With r2SCAN, we obtain for an In atom (neighbours O at 2.06, 2.12, 2.15 and 2.16 Å; nearest metal Zn at 2.82 Å; 2.1 Å from the defect) at an O vacancy with one H 3.0 Å away (charge 0; as H on metal; the missing O was bonded to 1 In, 1 Ga and 1 Zn; the metals nearest to the vacant site are Zn at 1.7 Å, In at 2.1 Å, Ga at 2.5 Å, Zn at 3.2 Å and Zn at 3.5 Å) in amorphous InGaZnO₄ generated with a cooling rate of 270 K/ps (remark: not checked against measurements; a learned potential made the glass; this method's Ga and In couplings were 30 to 70% too small in two measured radicals; the isotropic part lacks core polarization; this form is never the stable one in HSE06) an isotropic hyperfine interaction with the indium-115 nucleus of 999 MHz, a ¹¹⁵In hyperfine coupling tensor principal component (smallest in magnitude) of 934 MHz, a middle eigenvalue of the In-115 hyperfine matrix (ordered by magnitude) of 950 MHz and a ¹¹⁵In hyperfine interaction along the principal axis of strongest coupling of 1114 MHz.